At the HSE06 level, the (110) surface of Ga2NP [Pmc21] (6.1 Å film) shows an electron affinity of 3.36 eV. According to HISS, Sr₂OTe(100) [Cmcm, #63] (film thickness 10.6 Å) has an electron affinity of 1.93 eV. At the HSE12s level, a sheet of Hf₂TiSe₆ shows an electron affinity of 5.02 eV. At the LDA level, SrVO₃(010) [P2₁/m, #11] (film thickness 4.0 Å) shows an electron affinity of 2.13 eV. At the HSE06 level, substitutional N on the S site (next to 2 Mo and 1 W) in a sheet of WMoS₂Se₂ (1 out of 12) (remark: doubtful) shows an electron affinity of 4.72 eV. According to sX-LDA, Cd₂ZnSeTe₂(100) [Cmc2₁, #36] (film thickness 19.8 Å) has an electron affinity of 4.23 eV. According to HLE16, the (001) surface of CuGaOS [P21/c] (14.7 Å film) has an electron affinity of 4.82 eV. At the WC level, a sheet of SnI₂O₆F₂ shows an electron affinity of 4.05 eV.